DFT results

trigonal WZrS₂Se₂ (space group P3m1) by r2SCAN+rVV10 → frequency of the lowest Γ-point optical mode (negative values denote imaginary frequencies) 21.13 cm-1